crystal & space group & case & functional & remark & result \\
\hline
reaction SiF* → F* + Si* on Ru/Si-terminated CsCl-type RuSi(110) & - & - & harmonic transition-state theory on r2SCAN+rVV10//rev-vdW-DF2 & the same calculation in rev-vdW-DF2 missed its lab check on barriers & log10 of the forward rate coefficient in s⁻¹ at 200 °C -1.2; log10 of the forward rate coefficient in s⁻¹ at 300 °C 1.1; log10 of the forward rate coefficient in s⁻¹ at 400 °C 2.8; log10 of the reverse rate constant in s⁻¹ at 300 °C, per site at unit coverages 10.8 \\
clean C54-TiSi$_{2}$(001) & - & surface Ti atom (bonded to H and 8 Si, and to C of the adsorbate; 0.1 Å above the adsorbate-free surface's top heavy atom) beside intact adsorbed GaMe3, adsorbate coverage of 0.64 per nm² & r2SCAN ΔSCF on r2SCAN+rVV10 geometries & its lab check passed, but had no case like this; the thin slab distorts; the surface is metastable, as it has a lower form; at best metastable, as a reacted form is lower & Ti 2p3/2 chemical shift referenced to the substrate's own Ti 2p3/2 line 0.67 eV; initial-state contribution to the Ti 2p3/2 core-level shift relative to the substrate peak 1.04 eV; Ti 2p3/2 core-level shift from the substrate line (final-state part only) -0.37 eV \\
Ti$_{2}$AlC & P6$_{3}$/mmc, No. 194 & Co-for-Al substitution & DFT (r2SCAN) & - & Co Bader charge -1.07 e; atomic magnetic moment of cobalt 1.83 μB; Ω$_{rel}$ -2.9 Å^3; closest Co-Ti contact 2.83 Å; closest Co-Al contact 2.92 Å \\
In-Ga-Zn oxide (amorphous, 3:1:2 metal atomic ratio) & - & O atom (bonded to 2 In and 1 Zn; 3.54 Å from the defect) at an O vacancy (charge 0; the missing O was bonded to 2 In and 2 Zn; nearest metals Zn at 1.7 Å, In at 2.0 Å, Zn at 2.3 Å, In at 2.5 Å and In at 3.2 Å) & LAK on r2SCAN geometries & such values missed their lab check; a learned potential made the glass; it may ionize in a larger cell & ¹⁷O quadrupolar coupling constant C_Q 3.12 MHz \\
tantalum hemicarbide & P-3m1, No. 164 & Al interstitial & optB86b-vdW on r2SCAN geometries & not checked against measurements & heat of solution of Al from bulk aluminum 5.17 eV \\
zinc selenide & F-43m, No. 216 & substitutional P on the Se site at the (111) intrinsic stacking fault, net charge -1 e & DFT (r2SCAN) & not checked against measurements & dopant segregation energy at the site closest to the fault plane, taken from the side of the polar fault with the lower dopant energy, negative values meaning segregation is favored 0.029 eV; dopant segregation energy at the most favorable site near the fault, taken from the side of the polar fault with the lower dopant energy, negative values meaning segregation is favored 0.006 eV \\
amorphous oxide of In and Ga in the atomic ratio 1:5 & - & O atom (neighbours Ga at 1.86 Å (which has 4 O), Ga at 1.88 Å (4 O), Ga at 1.96 Å (3 O); 2.9 Å from the defect) at an O vacancy (charge 0; the missing O was bonded to 3 Ga; nearest metals Ga at 1.4 Å, Ga at 1.5 Å, Ga at 2.3 Å, Ga at 2.7 Å and Ga at 3.4 Å) & HSE06 ΔSCF on r2SCAN geometries & not checked against measurements; a learned potential made the glass; includes a lasting rearrangement of the glass & ΔBE(O 1s) relative to the O mean in the defect-free film 0.67 eV \\
4H-silicon carbide & P6$_{3}$mc, No. 186 & Nb-for-Si substitution, polytype 4H, cubic (k) Si site, charge state +1, N$_{def}$ = 1E20 cm^-3, carrier scattering of phonons omitted & PBEsol (partly with r2SCAN force constants) + T-matrix and Boltzmann transport & the same calculation in r2SCAN missed its lab check on dopants that give free carriers; the defect's scattering is probably a little low; from a small supercell, whose images affect the defect strongly & mode-averaged phonon-defect scattering rate at 2 THz with only the interatomic force constants (IFCs) perturbed 0.33 ns⁻¹; mode-averaged phonon-defect scattering rate at 3 THz with only the interatomic force constants (IFCs) perturbed 1.8 ns⁻¹; mode-averaged phonon-defect scattering rate at 4 THz with only the interatomic force constants (IFCs) perturbed 6.4 ns⁻¹; mode-averaged phonon-defect scattering rate at 6 THz with only the interatomic force constants (IFCs) perturbed 61 ns⁻¹; mode-averaged phonon-defect scattering rate at 8 THz with only the interatomic force constants (IFCs) perturbed 90 ns⁻¹; mode-averaged phonon-defect scattering rate at 12 THz with only the interatomic force constants (IFCs) perturbed 36 ns⁻¹ \\
a C dangling bond (backed by three Si) with added SH near the interface of SiO2 on the polar faces of 4H-SiC & - & 0.9 Å into the 4H-SiC from interface 2, the C face, (000-1), of 4H-SiC against SiO2 & TASK & one site in one model; a lower structure may be missing; the same calculation in HSE06 missed its lab check & defect level (+1/0) above E$_{V}$ of 4H-SiC 0.07 eV \\
In-Ga-Zn oxide (amorphous, 1:3:6 metal atomic ratio) & - & O atom (bonded to 3 Zn; to 4 Zn without the defect; 3.87 Å from the defect) at interstitial H (charge -1; as a hydroxyl; nearest metals Ga at 2.3 Å, Zn at 2.4 Å, Zn at 2.5 Å, Zn at 2.6 Å and Zn at 2.6 Å) & LAK on r2SCAN geometries & such values missed their lab check; a learned potential made the glass; metals trap two of the electrons, and in HSE06 such forms are almost never as stable as charge +1; includes a lasting rearrangement of the glass & ¹⁷O quadrupolar coupling constant C_Q -1.78 MHz \\
borophosphosilicate glass (Si$_{28}$B$_{6}$P$_{4}$O$_{75}$, B:P:Si = 3:2:14) & - & one HF molecule, energetically preferred site in one glass model, centered 2.12 Å from the nearest atom of the unperturbed network, closest approach H–O at 1.47 Å, guest at rest & r2SCAN+rVV10 & the glass is a bond-switching model; for the intact gas, which may also react with the glass & sum of the net Bader charges of the molecule's atoms -0.06 e; molecular bond length 0.996 Å; maximum host-atom displacement 0.54 Å; strain energy stored in the glass 0.36 eV \\
AlCl3 on freestanding 1L-MoSe2 & - & associative (non-dissociative) adsorption at 0.66 nm⁻² & rev-vdW-DF2//r2SCAN+rVV10 & not checked against measurements; counts from the monomer, though the vapour can be largely dimers & adsorption energy E$_{ads}$ (negative = exothermic) -0.71 eV \\
O at the coincidence interface of Ir(111) with Ta-terminated WC-type TaN(0001) & - & most stable interstitial site, one solute atom per 1.02 nm², matched at 16:13 surface cells, rotated by 13.9°, TaN strained by 2.7% and 2.7% & DFT (r2SCAN) & not checked against measurements; an idealized interface, with no sites tried inside the TaN & segregation energy relative to a substitutional site in bulk Ir (negative = favorable segregation) -4.53 eV \\
NbS + S channel of gas-phase NbS$_{2}$ dissociation & - & - & r2SCAN-D4//ωB97X-D3(BJ) & not checked against measurements & BDE(0 K) 5.06 eV \\
In-Ga-Zn oxide (amorphous, 2:3:1 metal atomic ratio) & - & Ga atom (bonded to 4 O; 3.25 Å from the defect) at interstitial H (charge -1; as a hydroxyl; nearest metals Zn at 2.5 Å, Ga at 2.5 Å, Ga at 2.6 Å, Ga at 2.8 Å and Ga at 3.2 Å) & LAK on r2SCAN geometries & such values missed their lab check; a learned potential made the glass; metals trap two of the electrons, and in HSE06 such forms are almost never as stable as charge +1 & ⁷¹Ga QCC (C_Q) -17.9 MHz \\
monoclinic (P21/c) ZrO2 with Al on 6.25% of the cation sites and compensating vacancies on 1.56% of the O sites & - & clamped to the polar phase's (001) plane at +3% biaxial strain, in its own lowest orientation, one quasi-random Zr30Al2O63 cell & r2SCAN+rVV10 & - & mean Born charge of aluminum 3.32 e; mean Born charge of zirconium 5.22 e; mean Born charge of oxygen -2.59 e \\